Calculated properties

When VMo₁₄Cr intermetallic (P4/mmm) is calculated with r2SCAN, the worst-axis ρ_0λ is 8.90 ×10⁻¹⁶ Ω m².
When Ag3ZrBr8 (R-3m) is calculated with r2SCAN+rVV10, the worst-axis ρ_0λ is 153 ×10⁻¹⁶ Ω m² and the current spin polarization is -98 %.
When the hafnium molybdenum gallium carbide Hf₂Mo₄Ga₃C₃ (C2/c) is calculated with r2SCAN, the worst-axis ρ_0λ is 40.4 ×10⁻¹⁶ Ω m².
When La₃Mg₇Ag₄ intermetallic (C2/m) is calculated with r2SCAN, the worst-axis ρ_0λ is 32.7 ×10⁻¹⁶ Ω m².
We ran r2SCAN on Ti2V3Ru (P63/mmc) and found that its worst-axis ρ_0λ is 33.3 ×10⁻¹⁶ Ω m².
When Sc5SnGe2 (I4/mcm) is calculated with r2SCAN, the worst-axis ρ_0λ is 35.8 ×10⁻¹⁶ Ω m² and the current spin polarization is 16 %.
When the lanthanum bismuth arsenide La₄BiAs₃ (Pmmm) is calculated with r2SCAN+rVV10, the worst-axis ρ_0λ is 510 ×10⁻¹⁶ Ω m².
We ran r2SCAN on Ag₂Ga₅ intermetallic (R3̄m) and found that its worst-axis ρ_0λ is 12.7 ×10⁻¹⁶ Ω m².
When LaRhSn₅ intermetallic (P4/mmm) is calculated with r2SCAN, the worst-axis ρ_0λ is 20.1 ×10⁻¹⁶ Ω m².
We ran r2SCAN on MgCu5Au6 (Immm) and found that its worst-axis ρ_0λ is 10.0 ×10⁻¹⁶ Ω m².
We ran r2SCAN on the strontium silver gallium silicide SrAgGa₂Si (Imm2) and found that its worst-axis ρ_0λ is 31.9 ×10⁻¹⁶ Ω m².
When the yttrium zirconium antimonide Y₃Zr₂Sb₃ (P6₃/mcm) is calculated with r2SCAN+rVV10, the worst-axis ρ_0λ is 29.8 ×10⁻¹⁶ Ω m².
We ran r2SCAN on CrFe₂Ir₃ intermetallic (Cmmm) and found that its worst-axis ρ_0λ is 25.6 ×10⁻¹⁶ Ω m².
We ran r2SCAN+rVV10 on niobium ditelluride (P6₃/mmc) and found that its worst-axis ρ_0λ is 134 ×10⁻¹⁶ Ω m².
When the europium copper phosphide Eu₂Cu₆P₅ (I4/mmm) is calculated with r2SCAN, the worst-axis ρ_0λ is 48.7 ×10⁻¹⁶ Ω m² and the current spin polarization is 9 %.
We ran r2SCAN on the palladium platinum germanide PdPt₃Ge₂ (Pmc2₁) and found that its worst-axis ρ_0λ is 46.6 ×10⁻¹⁶ Ω m².
When YCo₂Zn₅ intermetallic (Immm) is calculated with r2SCAN, the worst-axis ρ_0λ is 22.3 ×10⁻¹⁶ Ω m².
We ran r2SCAN on the lanthanum yttrium scandium selenide LaY₂ScSe₄ (P2/m) and found that its worst-axis ρ_0λ is 13.1 ×10⁻¹⁶ Ω m².
When MoCo₃Ga₂ intermetallic (P4/mmm) is calculated with r2SCAN, the worst-axis ρ_0λ is 24.6 ×10⁻¹⁶ Ω m².
When Sc2Co3Si (R-3m) is calculated with r2SCAN, the worst-axis ρ_0λ is 20.0 ×10⁻¹⁶ Ω m² and the current spin polarization is 78 %.
We ran r2SCAN on HfPd₂Pt intermetallic (Cmcm) and found that its worst-axis ρ_0λ is 44.5 ×10⁻¹⁶ Ω m².
When LaCoNi₂ intermetallic (R3m) is calculated with r2SCAN, the worst-axis ρ_0λ is 41.3 ×10⁻¹⁶ Ω m² and the current spin polarization is 85 %.
When the strontium calcium bismuth oxide Sr₂CaBiO₆ (R3̄) is calculated with r2SCAN, the worst-axis ρ_0λ is 43.2 ×10⁻¹⁶ Ω m² and the current spin polarization is -100 %.
When Pb8Te (I4/mmm) is calculated with r2SCAN, the worst-axis ρ_0λ is 14.0 ×10⁻¹⁶ Ω m².